α-cristobalite SiO2(101) surface with 4.9 single silanol groups per nm², band of the Hf-N stretch of N bonded to two C and Hf (mixed with the rock of CH3 bonded to N; 2 modes per cell) at the reacting site after the step Hf-O-H* + Hf(NMe2)4 → Hf-O-Hf(NMe2)3* + HNMe2 (earlier: HfCl4 binds at O-H and loses Cl as HCl, then H2O replaces the grafted group's Cl with OH, releasing HCl (three times)), cell area 1.6 nm²; r²SCAN+rVV10 (remark: such values missed their lab check in r2SCAN+rVV10; the product may have lower forms); harmonic wavenumber of the lowest mode in the band: 527 cm^-1; highest harmonic frequency in the band: 540 cm^-1